With r2SCAN+D3(BJ)-ATM, we obtain for CaY2S3O in Cm a harmonic average of the effective mass of holes over crystal directions of 1.043 m_0.